Calculated properties

At the DFT-r2SCAN level, the point defect Pb_Sb (site 1 of 2) in Sc8BiSb5 (I-4, no. 82) (substitution level 1/10) shows a substitution energy E_sub of 1.00 eV.
According to HSE12s, Sr2IrIn2 (C2/m, no. 12) has a DOS within ~0.4 eV of EF of 0.537 states/eV per atom.
According to DFT-PBEsol, the (10-10) surface of Zr2NbCN2 (P-3m1) (11.1 Å film) has a surface energy per unit area of 2.66 J/m2.
According to PBEsol+U, the (11-20) surface plane of PdNiF6 (R-3, no. 148) (4.9 Å slab) has a net spin moment of 0.25 μ_B/atom.
According to DFT-PBEsol, a neutral H interstitial in Sc2TiMnSi2 (P-4m2) (24-atom cell, from the pure elements) has a formation energy of -0.80 eV.
At the DFT (LDA) level, Mn2SnS6 (C2/m) (remark: doubtful: the moment doesn't fit the electron count, so bands are partly filled on this k-mesh) shows a largest local spin magnetic moment μ_spin of 2.829 μB.
At the HISS level, the (10-10) surface plane of Nb4V2Mo3 (P-3m1, no. 164) (15.5 Å slab) (remark: doubtful: it includes the strain energy of another functional's geometry) shows a surface energy per unit area of 3.00 J/m2.
At the DFT-PBEsol level, TiMo5N6 (I4/mmm) shows a DOS within ~0.4 eV of EF of 0.340 states/eV per atom and a mixing enthalpy with respect to Pm-3m MoN and Pm-3m TiN of -32.86 meV per atom.